compound, symmetry, system, theory, remark, result
Cs2ZnF5, P4/mmm, "neutral V(Cs) center, periodic cell with 32 atoms", r²SCAN, "doubtful: the average over energy may be far from the value at the Fermi level itself, and can even change the other way", density of states within about 0.4 eV of the Fermi energy 0.572 states/eV per atom
Co4Pt4NiRh5, Pm, -, SevenNet-l3i5 (machine-learned potential), -, "speed of sound (shear waves, polycrystal) 2.341 km s⁻¹; elastic-constant Debye temperature TD 329.2 K"
LaSc5Rh4, P4/mmm, -, optB88-vdW, doubtful, density of states within about 0.2 eV of the Fermi energy 0.648 states/eV per atom
Nb2VMo, F-43m, "(110) surface plane, d_slab = 8.9 Å", vdW-DF3-opt1, doubtful: it includes the strain energy of another functional's geometry, surface energy per unit area 2.55 J/m2